Calculated properties

When the (100) facet of tetragonal Rb₂NaMnF₆ (rubidium sodium manganese fluoride) (space group No. 139) (5.9 Å thin film) is calculated with HISS, the highest spin moment of any atom is 3.442 μB.
We ran r²SCAN on trigonal TlMnVCl₆ (thallium manganese vanadium chloride) (space group No. 149) and found that its a-axis lattice constant is 6.393 angstrom, its c is 7.045 angstrom, its D_calc is 3.483 g/cm^3, its mean nearest-neighbour (NN) spacing is 2.497 angstrom and its shortest interatomic distance is 2.397 angstrom.
When a Fe-for-Al substitution (11-fold site) in δ-Pd₂Al₃ (sublattice concentration 1/18) is calculated with GGA-PBEsol, the substitution energy is 2.17 eV.
We ran GGA-PBEsol on a Hg-for-Zn substitution (site 1 of 2) in tetragonal CdZn₄O₅ (cadmium zinc oxide) (space group No. 119) (sublattice concentration 1/20) and found that its computed HOMO-LUMO energy gap ΔEHL is 0.108 eV.
When the (100) surface of FePtCu (space group Imm2) (4.0 Å film) is calculated with GGA-PBEsol, the density of states N(E) averaged over approximately EF ± 0.2 eV is 0.909 states/eV per atom and the degree of spin polarisation around EF is -63.64 %.
We ran r²SCAN on monoclinic intermetallic Cr₃Rh₇(100) (space group No. 12) (13.2 Å thin film) (remark: not the ground state; doubtful: a reported test of magnetic order or of stability may not show what is said of it) and found that its highest spin moment of any atom is 3.445 μB.
We ran r²SCAN on a Zr-for-Ti substitution in monoclinic K₂TiBr₄I₂ (space group No. 12) (sublattice concentration 1/4) and found that its a-axis lattice constant is 13.32 angstrom, its b is 7.501 angstrom, its c is 7.699 angstrom, its mean dopant–neighbour distance over the 6 closest atoms is 2.715 angstrom and its relative change in mean atomic volume is 1.632 %.
When a Co-for-Mg substitution in wurtzite-derived Mg₂PN₃ (sublattice concentration 1/12) is calculated with GGA-PBEsol, the net spin magnetization integrated over the cell is 3 μB and the highest spin moment of any atom is 2.265 μB.
We ran r²SCAN on a Bi-for-Se substitution (site 3 of 4) in rhombohedral Cd₅HgSe₆ (cadmium mercury selenide) (space group No. 146) (sublattice concentration 1/12) and found that its net spin magnetization integrated over the cell is 1 μB and its highest spin moment of any atom is 0.298 μB.
We ran PET-OMat-S (machine-learned potential) on TaCoNi (space group I4mm) and found that its average volume per atom is 13.2 Å³/atom.
When tetragonal intermetallic AuCu₂Zn(100) (space group No. 119) (7.5 Å thin film) is calculated with HSE, the WF is 4.39 eV.
When a Br-for-Se substitution in a sheet of NbWS₃Se (sublattice concentration 1/6) is calculated with r²SCAN-L (remark: doubtful), the WF is 5.81 eV.
We ran MACE-MPA-0 (machine-learned potential) on a Cr-for-vanadium substitution (5-fold site) in monoclinic Ti₂V₃C₄ (titanium vanadium carbide) (space group No. 12) (sublattice concentration 1/9) and found that its substitution energy is 0.71 eV.
When a Cl-for-F substitution (site 1 of 3) in monoclinic ZnInF₅ (zinc indium fluoride) (space group No. 15) (sublattice concentration 1/20) is calculated with HSE, the a-axis lattice constant is 8.851 angstrom, the b is 6.501 angstrom, the c is 7.819 angstrom, the mean dopant–neighbour distance over the 3 closest atoms is 2.427 angstrom and the relative change in mean atomic volume is 5.535 %.
When Be substituting for Zn in chalcopyrite ZnGeAs2 (space group I-42d) (1 in 8) is calculated with r²SCAN, the a-axis lattice constant is 5.646 angstrom, the c is 11.15 angstrom, the mean dopant–neighbour distance over the 4 closest atoms is 2.315 angstrom and the relative change in mean atomic volume is -1.501 %.
We ran r²SCAN on a neutral Mg interstitial in CaMg8Al4 (space group C2/m) (26-atom cell) and found that its density of states N(E) averaged over approximately EF ± 0.4 eV is 0.369 states/eV per atom.